DFT results

crystal & symmetry & system & method & remark & top zone-centre optical mode [cm⁻¹] \\
\hline
GeSi$_2$ & P3m1 & - & DFT (PBEsol) & without LO-TO splitting & 484 \\
zinc indium sulfide & - & isolated sheet, biaxial in-plane strain ε = -2.4% & DFT (PBE) & without LO-TO splitting & 372 \\